DFT results

Within GGA-PBEsol, cubic AlCd [Pm3̄m, No. 221] is found to have an average volume per atom of 19.8 A^3/atom.